formula	symmetry	functional	result	experiment
tetragonal LiCoGe	#129	DFT-r2SCAN	density 5.25 g/cm³; energy above competing phases -4 meV/atom; cohesive energy 3.62 eV/atom; states at Fermi level 0.28 per eV per atom	-
monoclinic CaNiMn₂O₅	#11	DFT-r2SCAN	density 5.09 g/cm³; energy above competing phases 50 meV/atom; cohesive energy 5.19 eV/atom	-
monoclinic BaV₂OF₆	#9	DFT-r2SCAN	density 4.68 g/cm³; energy above competing phases 21 meV/atom; cohesive energy 5.42 eV/atom	-
Li2CoZrO4	I-4m2	DFT-r2SCAN	density 4.93 g/cm³; energy above competing phases 47 meV/atom; cohesive energy 5.60 eV/atom	-
KCu2As4	Fddd	DFT-r2SCAN	density 5.08 g/cm³; energy above competing phases 14 meV/atom; cohesive energy 3.09 eV/atom; states at Fermi level 0.21 per eV per atom	-
rhombohedral UNb₃B₆	#160	DFT-PBE	density 8.89 g/cm³; energy above competing phases 57 meV/atom; cohesive energy 7.16 eV/atom; states at Fermi level 0.48 per eV per atom	-
Fe4SiO5(PO4)F	Cc	r2SCAN+U	density 4.15 g/cm³; energy above competing phases 40 meV/atom	-
rhombohedral Ba₃Mn₂O₈	#166	r2SCAN+U	density 5.33 g/cm³; energy above competing phases 1 meV/atom	density = 5.25 g/cm³